Within PET-MAD-S 1.6 (machine-learned potential), ZnCaRbCsBr6 [F-43m] (remark: doubtful: the cell and its end members may not have kept one structure) is found to have an excess enthalpy over a mechanical mixture of Fm-3m Cs2CaZnBr6 and Fm-3m Rb2CaZnBr6 of 0.438 meV/atom.